ZrPt2Cu (space group Pmmn) by r2SCAN meta-GGA => top edge of the filled d states -0.50 eV
Pd7Se4 (space group P21212) by r2SCAN meta-GGA => top edge of the filled d states -1.08 eV